Computed values

clean Mo(110), surface Mo atom (bonded to H and 10 Mo, and to 2 C and Mo of the adsorbate; 0.1 Å above the adsorbate-free surface's top heavy atom) beside reacted Mo(C6H6)2 (split into C12H11Mo (on Mo) and H (on Mo)), adsorbate coverage of 0.89 per nm²
functional: r2SCAN ΔSCF on r2SCAN+rVV10 geometries
remark: its lab check passed, but had no case like this; other products may be lower
EB(Mo 3d5/2) (EF = 0, calibrated to one experimental line): 227.99 eV
Mo 3d5/2 chemical shift referenced to the substrate's own Mo 3d5/2 line: 0.10 eV
initial-state contribution to the Mo 3d5/2 core-level shift relative to the substrate peak: 0.24 eV
final-state (screening) contribution to the Mo 3d5/2 binding energy shift from the substrate line: -0.14 eV